Simulation summary

DFT-PBEsol predicts that TiRh3 (Pm-3m) has a D_calc of 10.80 g/cm³, a mean nearest-neighbour (NN) spacing of 2.686 Å, a lattice parameter a of 3.799 Å and a mean distance between the titanium site and the 12 closest atoms of 2.686 Å. As measured, it has a density of 10.51 g/cm³ and a = 3.821 Å (AuCu3 type).

DFT-PBE gives In4Ga2P3As3 (Cm) an enthalpy of formation of -0.3 eV per atom.

DFT (LDA) gives GeSi2O6 (C2) (ε_[100] = +2%, uniaxial) a calculated bandgap of 4.4 eV.

PBE+U predicts that cubic elpasolite Cs2NaGdF6 has an enthalpy of formation of -3.6 eV per atom.